First-principles data

Calculations on the (100) surface of Fe2Pt2Ni5 [C2/m] (12.0 Å film) with r2SCAN yield a net magnetic moment μ of 1.20 Bohr magnetons per atom.

With LDA, we obtain for orthorhombic VIn₂O₅ [Cmcm, orthorhombic] a net magnetic moment μ of 0.12 Bohr magnetons per atom.

Calculations on the (100) surface plane of tetragonal Pd₂NpSi₂ [I4/mmm, tetragonal] (film thickness 4.0 Å) with HSE06 (remark: not the ground state) yield a net magnetic moment μ of 0.83 Bohr magnetons per atom.

Calculations on orthorhombic MnCuRbTe₂ [F222, orthorhombic] with r2SCAN yield a net magnetic moment μ of 1.00 Bohr magnetons per atom.

With HSE06, we obtain for the (11-20) surface of CsMnVCl6 [P312] (6.3 Å film) a net magnetic moment μ of 0.78 Bohr magnetons per atom.

Calculations on the (110) surface plane of tetragonal ordered Zr₀.₅Ti₀.₅Fe [P4/mmm, tetragonal] (film thickness 6.4 Å) with r2SCAN (remark: doubtful) yield a net magnetic moment μ of 0.44 Bohr magnetons per atom.

With LDA, we obtain for cubic OsCo₃V₄ [Im3̄m, cubic] a net magnetic moment μ of 0.71 Bohr magnetons per atom.

Calculations on monoclinic Ni₅PtPdCo₂ [Cm, monoclinic] with PBEsol+SOC yield a net magnetic moment μ of 0.84 Bohr magnetons per atom.

Calculations on tetragonal Co₂CaAs₂ [I4/mmm, tetragonal] with PBEsol yield a net magnetic moment μ of 0.24 Bohr magnetons per atom.

Calculations on the (101) surface plane of tetragonal Ga₄NiTi₅ [P4/mmm, tetragonal] (film thickness 11.0 Å) with optB88-vdW yield a net magnetic moment μ of 0.06 Bohr magnetons per atom.

Calculations on the (110) surface of Ti5Mn4Co [P4/mmm] (8.3 Å film) with PBEsol yield a net magnetic moment μ of 0.38 Bohr magnetons per atom.

With PBEsol, we obtain for Co2Rh4Ni5 [P-1] (remark: doubtful) a net magnetic moment μ of 0.69 Bohr magnetons per atom.

With MS-B86bl, we obtain for a (0001) film of CoRu₄ (parent-cubic {111} orientation, thickness of about 11 Å, with replacement of the outermost ruthenium by copper) (remark: doubtful) a net magnetic moment μ of 0.48 Bohr magnetons per atom.

With PBEsol, we obtain for the (101) surface of FeBi2 [I4/mcm] (8.7 Å film) a net magnetic moment μ of 0.77 Bohr magnetons per atom.

Calculations on the (100) surface plane of tetragonal Ga₂Co₂Sr [I4/mmm, tetragonal] (film thickness 4.1 Å) with r2SCAN yield a net magnetic moment μ of 0.65 Bohr magnetons per atom.

Calculations on the (112̄0) surface plane of rhombohedral Al₄AgCo₂ [R3̄m, rhombohedral] (film thickness 4.2 Å) with PBEsol+SOC yield a net magnetic moment μ of 0.27 Bohr magnetons per atom.

Calculations on the (10-10) surface of Cu2FeAlO4 [P-3m1] (12.2 Å film) with r2SCAN yield a net magnetic moment μ of 0.62 Bohr magnetons per atom.

Calculations on the (0001) surface plane of trigonal uranium sesquinitride (U₂N₃) [P3̄m1, trigonal] (film thickness 11.3 Å) with LDA yield a net magnetic moment μ of 0.58 Bohr magnetons per atom.

Calculations on the (001) surface plane of triclinic Ni₇Co₄Fe [P1̄, triclinic] (film thickness 18.0 Å) with PBEsol yield a net magnetic moment μ of 1.17 Bohr magnetons per atom.

Calculations on rhombohedral FePtO₂ [R3̄m, rhombohedral] with r2SCAN yield a net magnetic moment μ of 1.19 Bohr magnetons per atom.

With PBEsol, we obtain for monoclinic Co₂La₂O₅ [C2/c, monoclinic] a net magnetic moment μ of 0.35 Bohr magnetons per atom.

With LDA, we obtain for the (110) surface plane of tetragonal AlAu₂Ti [P4/mmm, tetragonal] (film thickness 8.6 Å) a net magnetic moment μ of 0.25 Bohr magnetons per atom.

With HSE06, we obtain for the (010) surface plane of orthorhombic iron monoaluminide (FeAl) [Imma, orthorhombic] (film thickness 8.0 Å) a net magnetic moment μ of 1.36 Bohr magnetons per atom.

Calculations on a (110) film of ZnNi₄ (parent-cubic {210} orientation, thickness of about 12 Å, with replacement of the outermost nickel by cobalt) with r2SCAN yield a net magnetic moment μ of 0.61 Bohr magnetons per atom.

With r2SCAN, we obtain for the (100) surface of SrFeRhAs2 [I-4m2] (4.0 Å film) a net magnetic moment μ of 0.55 Bohr magnetons per atom.

With PBEsol, we obtain for Np2Pd2In [P4/mbm] (remark: not the ground state) a net magnetic moment μ of 1.55 Bohr magnetons per atom.

With r2SCAN, we obtain for the (112̄0) surface plane of trigonal Ir₂YO₆ [P3̄1m, trigonal] (film thickness 10.4 Å) (remark: not the ground state; doubtful: the cells may differ in a second way, such as a distortion that only some of them made, so their differences needn't come from the stated change) a net magnetic moment μ of 0.11 Bohr magnetons per atom.

Calculations on Tl2RuCl2Br4 [C2/m] with r²SCAN-L yield a net magnetic moment μ of 0.22 Bohr magnetons per atom.

Calculations on the (112̄0) surface plane of rhombohedral AuNiPd₂ [R3̄m, rhombohedral] (film thickness 5.5 Å) with PBEsol yield a net magnetic moment μ of 0.35 Bohr magnetons per atom.

Calculations on the (100) surface plane of triclinic copper(II) tantalate (CuTa₂O₆) [P1̄, triclinic] (film thickness 14.6 Å) with r²SCAN+rVV10 (remark: not the ground state) yield a net magnetic moment μ of 0.11 Bohr magnetons per atom.

With HSE06, we obtain for the (101̄0) surface plane of hexagonal MnY₆As₂ [P6̄2m, hexagonal] (film thickness 6.7 Å) a net magnetic moment μ of 0.24 Bohr magnetons per atom.

Calculations on a (110) film of CoMo₄Ta₅ (thickness of about 9 Å, with substitution of the outermost Co by Ru) with r2SCAN yield a net magnetic moment μ of 0.09 Bohr magnetons per atom.